Calculated properties

Task: estimate the DFT-r2SCAN result for a Ga atom (neighbours O at 1.83, 1.83, 1.86 and 1.88 Å; nearest metal Ga at 3.14 Å; 4.22 Å from the defect) at an O vacancy (charge +1; the missing O was bonded to 3 Ga; nearest metals Ga at 1.9 Å, Ga at 2.1 Å, Ga at 2.9 Å, Ga at 3.0 Å and Zn at 3.5 Å) in amorphous oxide of Ga and Zn in the atomic ratio 5:1 (remark: not checked against measurements; a learned potential made the glass; this method's Ga and In couplings were 30 to 70% too small in two measured radicals; the isotropic part lacks core polarization; this form is never the stable one in HSE06).
Answer: isotropic component of the ⁶⁹Ga hyperfine coupling tensor 52.0 MHz, gallium-69 principal hyperfine value of least magnitude 49.9 MHz, gallium-69 principal hyperfine parameter A of intermediate magnitude 50.1 MHz and largest-magnitude principal value of the ⁶⁹Ga hyperfine tensor 56.0 MHz

Task: estimate the HSE06 on r2SCAN geometries result for a Ga atom (neighbours O at 1.81, 1.83, 1.85 and 1.88 Å; nearest metal Ga at 3.15 Å; 4.76 Å from the defect) at an O vacancy holding one H (charge 0; as H on metal; the missing O was bonded to 2 Ga and 1 Zn; nearest metals Zn at 1.6 Å, Ga at 1.9 Å, Ga at 2.7 Å, Zn at 2.8 Å and Zn at 3.6 Å) in amorphous InGaZnO4 of low density (5.24 g/cm³) (remark: not checked against measurements; a learned potential made the glass; this method's Ga and In couplings were 30 to 70% too small in two measured radicals; the isotropic part lacks core polarization; this form is never the stable one in HSE06).
Answer: isotropic component of the ⁶⁹Ga hyperfine coupling tensor 51.3 MHz, gallium-69 principal hyperfine value of least magnitude 48.2 MHz, gallium-69 principal hyperfine parameter A of intermediate magnitude 48.8 MHz and largest-magnitude principal value of the ⁶⁹Ga hyperfine tensor 56.9 MHz